Computed values

Formula, Space group, Case, Theory, Remark, Result
InN, F-43m, "Nb substituting for In, 1 in 16", LAK, -, highest spin moment of any atom 0.000 Bohr magnetons
monoclinic Mo2VSe5Te, Cm, "nanosheet, 1-layer slab", BEEF-vdW, doubtful: it includes the strain energy of another functional's geometry, formation energy per atom -0.51 eV atom⁻¹
CoPdGe4, R-3m, "Ga substituting for Co, 1 in 4", MACE-MPA-0 (machine-learned potential), -, ΔE_sub 0.94 eV
orthorhombic BaLuAuTe3, Cmcm, -, GGA-PBEsol, -, direction-averaged hole mass mh (harmonic mean) 0.244 m₀; VRH shear modulus G 18.75 GPa; Young's modulus (Voigt–Reuss–Hill average) 49.04 GPa; largest normal-mode wavenumber at the simulation cell's Brillouin-zone center 138.2 1/cm; ν (Hill average) 0.308; longitudinal sound speed in the polycrystalline material 2.865 km s⁻¹
In3PAsSb, Pm, "Cd substituting for In (site 1 of 6), 16.7% Cd", r²SCAN, -, lattice parameter along the a axis 7.627 Å; unit cell dimension b 4.328 Å; c-axis lattice parameter 10.68 Å; average distance from the dopant site to its 4 nearest neighbors 2.638 Å; relative change in volume per atom -0.918 %
tetragonal Ti8Ta (110) surface, I4/mmm, thickness t = 6.1 Å, HSE, -, density of states N(E) averaged over approximately EF ± 0.2 eV 1.354 states/eV per atom
tetragonal SrRuSi3, I4mm, "neutral Si vacancy defect (4-fold site), 25-atom host supercell", GGA-PBEsol, -, density of states N(E) averaged over approximately EF ± 0.4 eV 0.520 states/eV per atom
HfAlC2, P4/mmm, "(110) surface, 11.3 Å film", HSE, -, vacuum work function 4.44 eV
tetragonal NaPoSe2 (110) surface, I4_1/amd, thickness t = 8.4 Å, HSE, -, E_vac − E_VBM 4.68 eV
tetragonal TiAl3N4 (100) surface, I4/mmm, thickness t = 6.2 Å, GGA-PBEsol, -, vacuum work function 2.29 eV
Ti4Ga2Sn5Ge, Cm, -, r²SCAN, -, volume per atom 19.1 Å³ per atom
monoclinic YO2 (010) surface, C2/m, thickness t = 9.3 Å, GGA-PBEsol, -, calculated minimum direct band gap 2.790 eV
ordered InSe0.75S0.25, -, "Sb on the Se site (site 3 of 3) in a sheet, 1 of 12 replaced", HISS, doubtful, electron affinity 5.57 eV
orthorhombic ScCoH3 (100) surface, Cmcm, thickness t = 5.2 Å, LDA, doubtful, vacuum work function 3.36 eV
monoclinic RbAgInCl6, C2, "neutral He interstitial, 27-atom host supercell", HSE, "doubtful: the average over energy may be far from the value at the Fermi level itself, and can even change the other way", density of states N(E) averaged over approximately EF ± 0.4 eV 0.296 states/eV per atom
trigonal Sr2CaO3, P-3m1, "Ba on the Sr site, 1 of 8 replaced", MS-PBEl, doubtful: it includes the strain energy of another functional's geometry, ΔE_sub 0.63 eV
hexagonal CaPd3Au2, P6/mmm, -, GGA-PBEsol, -, bulk elastic modulus 130 GPa
hexagonal CoPd2Ni, P-6m2, "Pt on the Ni site, 1 of 9 replaced", GGA-PBEsol, -, density of states N(E) averaged over approximately EF ± 0.4 eV 1.295 states/eV per atom; spin polarisation near the Fermi level -67.39 %; total spin moment per cell 30.23 Bohr magnetons; highest spin moment of any atom 2.035 Bohr magnetons
tetragonal MgTiIrPt, I-4m2, "Ni on the Pt site, 1 of 8 replaced", r²SCAN, -, ΔE_sub 1.35 eV
monoclinic InNbO4, P2/c, "Si on the In site, 1 of 4 replaced", r²SCAN, -, ΔE_sub 0.21 eV
GeBi2Te4, R-3m, "Rh substituting for Ge, 1 in 4", r2SCAN+rVV10, -, lattice parameter along the a axis 4.301 Å; c-axis lattice parameter 41.80 Å; average distance from the dopant site to its 6 nearest neighbors 2.756 Å; relative change in volume per atom -1.922 %
Li4Ca3Si2N6, C2/m, "neutral N vacancy (4-fold site), 30-atom cell", r²SCAN, -, total spin moment per cell 1 Bohr magnetons; highest spin moment of any atom 0.083 Bohr magnetons
monoclinic ordered Sn0.4Si0.2Ge0.4 (010) surface, C2/m, thickness t = 7.6 Å, GGA-PBEsol, -, density of states N(E) averaged over approximately EF ± 0.2 eV 0.438 states/eV per atom
orthorhombic Ca2PtO4, Cmmm, "neutral O vacancy defect (4-fold site), 28-atom host supercell", HSE, -, calculated energy separation between the highest filled and lowest empty states 1.855 eV